First-principles data

| compound | symmetry | functional | result |
|---|---|---|---|
| tetragonal spinel LiZnNbO4 | - | r2SCAN + SOC | spin splitting of the valence band 0.00 meV; conduction band spin-splitting energy 0.00 meV; spin-splitting strength α in the conduction band 0.07 eV Å |
| CsBiGeI6 | P312 | r2SCAN + SOC | spin splitting of the valence band 120 meV; conduction band spin-splitting energy 24 meV; spin-splitting strength α in the conduction band 0.31 eV Å |
| C14H14O3 | P-1 | r2SCAN + SOC | spin splitting of the valence band 0.00 meV; k-linear spin-splitting coefficient of the valence band 0.00 eV Å; conduction band spin-splitting energy 0.00 meV; spin-splitting strength α in the conduction band 0.00 eV Å |
| C9H14CdKN3O10 | P-1 | r2SCAN + SOC | spin splitting of the valence band 0.00 meV; k-linear spin-splitting coefficient of the valence band 0.00 eV Å; conduction band spin-splitting energy 0.00 meV; spin-splitting strength α in the conduction band 0.00 eV Å |